Q: What does DFT (r2SCAN) give for a nitrogen interstitial defect in cubic gold in Fm-3m (N2 partial pressure of 1 bar, provided no compound precipitates) (remark: this method missed its lab check on heats of solution)?
A: The base-10 logarithm of the solid solubility of nitrogen at 100 °C in atoms per matrix atom is -56.3, the base-10 logarithm of the solid solubility of nitrogen at 400 °C in atoms per matrix atom is -33.0 and the base-10 logarithm of the solid solubility of nitrogen at 800 °C in atoms per matrix atom is -22.2.

Task: estimate the RPBE on rescaled r2SCAN geometries result for a nitrogen interstitial defect in tetragonal tungsten disilicide in I4/mmm (N2 partial pressure of 1 bar, provided no compound precipitates) (remark: not checked against measurements).
Answer: base-10 logarithm of the solid solubility of nitrogen at 100 °C in atoms per matrix atom -48.6, base-10 logarithm of the solid solubility of nitrogen at 400 °C in atoms per matrix atom -29.0 and base-10 logarithm of the solid solubility of nitrogen at 800 °C in atoms per matrix atom -19.8